First-principles data

formula, space group, case, method, remark, result
MgLa4Zn3, Pmmm, "hafnium incorporated on the lanthanum sublattice (Hf_La) (next to 6 La, 2 Mg and 6 Zn), 1 in 16", vdW-DF3-opt1, -, electronic DOS in a window of about ±0.4 eV centered on the Fermi energy 0.956 states/eV per atom
MnFePtNi3 (110) surface, P4mm, 3.7 Å film, HSEsol, -, electronic DOS in a window of about ±0.2 eV centered on the Fermi energy 0.249 states/eV per atom; spin polarisation near the Fermi level -9.12 %; maximum spin magnetic moment on a single atom 4.201 μB
Al4HfZr2C6, R3m, "neutral carbon monovacancy (V_C) (site 1 of 6), 52-atom cell, from the pure elements", MACE-MPA-0 (machine-learned potential), -, formation energy E_f 0.8 eV
CaBiO2I, I4mm, "yttrium incorporated on the calcium sublattice (Y_Ca), 1 in 5", PET-OMat-S (machine-learned potential), -, substitution energy -0.9 eV
Ta3Nb3Pt2 (10-10) surface, R32, 4.2 Å film, DFT-r2SCAN, -, electronic DOS in a window of about ±0.2 eV centered on the Fermi energy 0.949 states/eV per atom
Zr6IrSb2, P31m, -, r²SCAN+SOC, -, electronic DOS in a window of about ±0.4 eV centered on the Fermi energy 0.736 states/eV per atom
double perovskite Sr2IrCuO6 (100) surface, -, 5.3 Å film, DFT (LDA), not the ground state, electronic DOS in a window of about ±0.2 eV centered on the Fermi energy 0.506 states/eV per atom; maximum spin magnetic moment on a single atom 0.000 μB
MnCoNi2 (100) surface, I4/mmm, 5.2 Å film, DFT (LDA), -, electron work function 4.6 eV
Nb2W2Mo3, C2/m, "(100) surface, 5.0 Å film", vdW-DF-cx, -, electron work function 3.7 eV
V12AuGa3, Pmmm, "neutral gold-on-gallium antisite (Au_Ga) (site 1 of 2), 32-atom cell, from the pure elements", DFT-HSE06, doubtful: it includes the strain energy of another functional's geometry, formation energy E_f 0.5 eV
zinc sulfide, P3m1, "tin incorporated on the sulfur sublattice (Sn_S) (site 8 of 8), 4.17% Sn", DFT-PBEsol, doubtful, total spin magnetic moment of the cell 0.119 μB; maximum spin magnetic moment on a single atom 0.021 μB
Sr2ScBiO6, P21/c, -, SCAN+rVV10, -, calculated smallest direct gap 2.778 eV
Ca3PbGe2O8, C2, -, PBEsol0, -, cell volume per atom 14 Å^3/atom
SnPt3S2Se6, -, "neutral selenium monovacancy (V_Se) (site 6 of 6) in a sheet, 36-atom cell, from the pure elements", MACE-MPA-0 (machine-learned potential), -, formation energy E_f 1.7 eV
MgTaN2 (101) surface, I41/amd, 3.8 Å film, MS-B86bl, -, electron work function 2.9 eV
Ti4Ta4W3, C2/m, -, GAM, -, electronic DOS in a window of about ±0.4 eV centered on the Fermi energy 1.109 states/eV per atom
3R-NbSe2, R3m, -, optB86b-vdW, -, electronic DOS in a window of about ±0.4 eV centered on the Fermi energy 0.738 states/eV per atom
GaAl3N4, Cc, "neutral Al vacancy (site 2 of 3), 32-atom cell, from the pure elements", r²SCAN+D4, -, formation energy E_f 9.3 eV
Nb3Mo3PbSi, R3, -, DFT-r2SCAN, -, calculated band gap Eg 0.0 eV
Fe3AlSi2 (110) surface, P4/mmm, 3.9 Å film, DFT-r2SCAN, -, mean distance to the closest neighbouring atom 2.410 Å; vertical distance between the film's topmost and bottommost nuclei 2.743 Å; shortest interatomic distance 2.372 Å
Mg7Sb, P-6m2, "neutral Mg vacancy (site 1 of 3), 48-atom cell, Mg-rich", r²SCAN+D3(BJ), doubtful: it includes the strain energy of another functional's geometry, formation energy E_f 1.1 eV
In7AlP8, Fmm2, "neutral lithium interstitial defect (Li_i), 32-atom cell, from the pure elements", r²SCAN+D4, doubtful, formation energy E_f 0.2 eV
CuAgHfP2, Cm, -, PET-OMat-S (machine-learned potential), -, enthalpy of mixing ΔH_mix from the P-3m1 end members Cu2HfP2 and Ag2HfP2 28.39 meV per atom
hexagonal Mn3Ga, -, "tungsten incorporated on the gallium sublattice (W_Ga), 1 in 6", DFT (LDA), not the ground state; doubtful: it includes the strain energy of another functional's geometry, substitution energy 1.1 eV